DFT results

- Y6Bi17NiO36 (P1): HSE06 calculated Eg 1.83 eV